orthorhombic PdIn₁₀S₁₀ (space group Pbam, orthorhombic) | r2SCAN+rVV10 | V/N 23.9 Å³ per atom
triclinic V₅P₆O₂₄Te (space group P1, triclinic) | r2SCAN+U | V/N 12.2 Å³ per atom